Computed values

Q: What does GGA-PBEsol give for the (10-10) surface of AuAg5 in P-62m (17.1 Å film)?
A: The calculated Eg is 0.00 eV.

Task: estimate the r²SCAN result for Sr4Cu3Ga in Pmm2.
Answer: near-Fermi-level density of states (DOS, window half-width ≈ 0.4 eV) 0.649 states/eV per atom

Q: What does PET-MAD-S 1.6+D3(BJ) (machine-learned potential) give for a neutral Sn vacancy (site 1 of 3) in Sn3GeSSe7 in P3m1 (48-atom cell, from the pure elements)?
A: The energy of formation is 2.68 eV.

Task: estimate the MS-B86bl result for a (001) slab of Mg2GaAl2 in P2/m (film 6.9 angstroms in thickness).
Answer: work function Φ 3.97 eV

Q: What does GGA-PBEsol give for Zn(Cu) in stannite Cu2CdGeTe4 (substitution level 1/8)?
A: The substitution energy is -0.16 eV.

Task: estimate the r²SCAN result for Sc(Zr) (site 1 of 2) in HfZr4Co5 in P4/mmm (substitution level 1/16) (remark: doubtful).
Answer: total spin moment per cell 18.69 μ_B and maximum local spin moment 1.469 μ_B

Q: What does GGA-PBEsol give for PtCu2Al in C2/m?
A: The volume is 13.0 Å³ per atom.

Q: What does r²SCAN give for a (010) slab of TlTaSe3 in Pnma (film 3.6 angstroms in thickness)?
A: The electron affinity (EA) is 5.03 eV.